DFT results

| formula | space group | functional | energy of formation [eV/atom] |
|---|---|---|---|
| Al3BP4 | Amm2 | SCAN+rVV10 | -0.48 |
| AlScY2N4 | Pmm2 | DFT-PBEsol | -1.64 |